Calculated properties

Compound  Symmetry  Functional  Result
RbInBiH  R3m, rhombohedral  r2SCAN  isotropic shear modulus μ (Hill approximation) 11.96 GPa; E_VRH 30.10 GPa; elastic stiffness constant C11 46.60 GPa; elastic stiffness constant C12 18.47 GPa; elastic stiffness constant C13 7.99 GPa
ScTa2Al4  I4/mmm, tetragonal  r2SCAN  E_form -0.4 eV/atom